Computed values

Sn₂CaSrO₆ (P4/mmm) by AM05 (remark: doubtful) -> hole eff. mass (directional harmonic avg.) 1.023 mₑ